compound & symmetry & system & functional & remark & result \\
\hline
MoBi$_{16}$Y$_{15}$O$_{48}$ & R3, no. 146 & - & r²SCAN & - & volumetric mass density 7.32 g/cm3; decomposition energy ΔE$_d$ (compound minus competing phases) 95 meV per atom; E$_{coh}$ 5.46 eV/atom \\
GaAl3As4 & P-43m & (100) surface & the study of adsorption in HSE06+D4 (starting from r2SCAN's structures) & - & sulfur adsorption energy E$_{ads}$ at the HSE06-D4 level -0.40 eV \\
scheelite VTbO$_4$ & - & - & r²SCAN & 4f levels left out & theoretical band gap 3.18 eV \\
BaCs$_2$Cl$_4$ & I$\bar{4}$2d, no. 122 & - & r2SCAN+rVV10 & - & E$_f$ -2.60 eV/atom \\